First-principles data

Compound & Space group & System & Functional & Remark & Result \\
\hline
Si-terminated CoSi$_{2}$(111) with one Si atom in the surface plane replaced by C & - & - & r2SCAN+rVV10 on rescaled rev-vdW-DF2 geometries & the same calculation in rev-vdW-DF2 missed its lab check on pure metals; the thin clean slab is slightly more stable with its upper planes slid; reference state: a whole plane shifted sideways, so it may depend on the slab's size & segregation energy (from the like site 6.1 Å deep, negative if this site is favored) -0.63 eV \\
silicon carbide & P6$_{3}$mc, no. 186 & substitutional As on the C site at the (4,4) quadruple Shockley stacking fault on the (0001) plane, 4H polytype, Zhdanov numbers counted towards the Si face, charge +1 & HSE06 on r2SCAN geometries (VASP) & not checked against measurements; uncertain by about 0.01 eV from the potential step across the fault & segregation energy (on the site nearest the fault plane, negative if bound, from the bulk's cubic site, from the side of the polar fault on which the guest's energy is lower) 0.138 eV; segregation energy (on the lowest site near the fault, negative if bound, from the bulk's cubic site, from the side of the polar fault on which the guest's energy is lower) 0.106 eV \\
copper & Fm$\bar{3}$m, no. 225 & substitutional Zr on the Cu site at the (111) extrinsic stacking fault & PBEsol on r2SCAN geometries & not checked against measurements & segregation energy (on the site nearest the fault plane, negative if bound) -0.056 eV \\
GaAs & F-43m & Si on Ga's site at the coherent twin boundary on (111), a rotation twin, charge +1 & r2SCAN (VASP) & not checked against measurements; uncertain by about 0.005 eV from the potential step across the fault & segregation energy (on the site nearest the fault plane, negative if bound, from the side of the polar fault on which the guest's energy is lower) 0.004 eV; segregation energy (on the lowest site near the fault, negative if bound, from the side of the polar fault on which the guest's energy is lower) -0.017 eV \\
Ru & P63/mmc & interstitial B at the I2 stacking fault on (0001) & r2SCAN meta-GGA & not checked against measurements & segregation energy (on the lowest site in the fault, negative if bound) -1.614 eV \\
indium phosphide & F$\bar{4}$3m, no. 216 & titanium on an indium site at an antiphase domain boundary lying on (110), after sliding sideways from the ideal structure, charge +1 & HSE06 on r2SCAN geometries & not checked against measurements; the reference site may not be converged & segregation energy (on the site nearest the fault plane, negative if bound) 0.587 eV; segregation energy (on the lowest site near the fault, negative if bound) 0.017 eV \\
GaN & P63mc & interstitial Li at the I1 stacking fault on (0001), charge +1 & PBEsol on r2SCAN geometries & not checked against measurements & segregation energy (on the lowest site in the fault, negative if bound, from the side of the polar fault on which the guest's energy is lower) -0.226 eV \\
Al & Fm-3m & As on Al's site at the coherent twin boundary on (111) & PBEsol on rescaled r2SCAN geometries (VASP) & not checked against measurements & segregation energy (on the site nearest the fault plane, negative if bound) -0.066 eV \\